We ran dielectric-dependent range-separated hybrid r2SCAN on Ti interstitial inside the layer of free-standing monolayer 1T-PtSe<sub>2</sub> (remark: such values missed their lab check) and found that its E(1+/2+) - E<sub>VBM</sub> is -0.20 eV, its E<sub>CBM</sub> - E(1+/2+) is 2.67 eV, its charge-state transition energy E(+2/+1) on the absolute vacuum scale is -6.64 eV, its E(0/1+) - E<sub>VBM</sub> is 0.75 eV, its E<sub>CBM</sub> - E(0/1+) is 1.72 eV and its charge-state transition energy E(+1/0) on the absolute vacuum scale is -5.69 eV.

When C-site Pt in 4H-silicon carbide (space group #186) (substitutional site 2a, coordination number 4 with Si ligands, mean bond length at the site 1.89 Å) is calculated with HSE06 (remark: spin-orbit coupling matters here, and is left out; less sure for a partly filled d or f shell; a charge may not be stable; the host's gap may be too narrow), the E(1+/2+) - E<sub>VBM</sub> is 2.04 eV, the E<sub>CBM</sub> - E(1+/2+) is 1.10 eV, the E(0/1+) - E<sub>VBM</sub> is 2.23 eV, the E<sub>CBM</sub> - E(0/1+) is 0.90 eV, the E(1-/0) - E<sub>VBM</sub> is 3.13 eV and the E<sub>CBM</sub> - E(1-/0) is 0.01 eV.

We ran r2SCAN+rVV10 + SOC on Sn adsorbed on free-standing single-layer 2H-MoSe<sub>2</sub> (remark: such values missed their lab check) and found that its E(1+/2+) - E<sub>VBM</sub> is -0.27 eV, its E<sub>CBM</sub> - E(1+/2+) is 1.74 eV, its charge-state transition energy E(+2/+1) on the absolute vacuum scale is -5.75 eV, its E(0/1+) - E<sub>VBM</sub> is 0.61 eV, its E<sub>CBM</sub> - E(0/1+) is 0.85 eV and its charge-state transition energy E(+1/0) on the absolute vacuum scale is -4.87 eV.

When Zr-site Ce in m-zirconium dioxide is calculated with DD-RSH-CAM (remark: less sure for a partly filled d or f shell; not checked against measurements), the E(1-/0) - E<sub>VBM</sub> is 4.33 eV and the E<sub>CBM</sub> - E(1-/0) is 1.96 eV.

When Sb on Ti's site in tetragonal PbTiO3 (space group P4mm) is calculated with r2SCAN with HSE06 band edges (remark: the host's gap is unsure; this method missed its lab check), the E(1-/1+) - E<sub>VBM</sub> is 2.33 eV and the E<sub>CBM</sub> - E(1-/1+) is 0.72 eV.

We ran HSE06 on substitutional Cr on the W site with an adjacent H adatom in freestanding single-layer 2H-WSe<sub>2</sub> (remark: the same atoms are lower as another defect; such values missed their lab check) and found that its E(0/1+) - E<sub>VBM</sub> is -0.11 eV, its E<sub>CBM</sub> - E(0/1+) is 2.19 eV, its charge-state transition energy E(+1/0) on the absolute vacuum scale is -5.58 eV, its E(1-/0) - E<sub>VBM</sub> is 1.44 eV, its E<sub>CBM</sub> - E(1-/0) is 0.63 eV and its charge-state transition energy E(0/-1) on the absolute vacuum scale is -4.03 eV.

When O-site F neighboring the F interstitial in InGaZnO<sub>4</sub> (IGZO) (space group #10) (ordered cation arrangement, most stable geometry at each charge q) is calculated with DD-r2SCAN (remark: not checked against measurements), the E(1+/2+) - E<sub>VBM</sub> is 0.71 eV, the pressure coefficient of ε(+2/+1) − E<sub>V</sub> is -24 meV/GPa and the shift per unit pressure of the (+2/+1) trap depth measured from the conduction band edge, E<sub>C</sub> − E<sub>T</sub> is 47 meV/GPa.

When interstitial F in tetragonal BaTiO3 (space group P4mm) is calculated with HSE06 (remark: the perfect host is probably unstable at 0 K; a lower state may be missing; the host's gap is unsure; the guest may have taken a host atom's site; this method missed its lab check), the E(1+/2+) - E<sub>VBM</sub> is 0.69 eV and the E<sub>CBM</sub> - E(1+/2+) is 2.67 eV.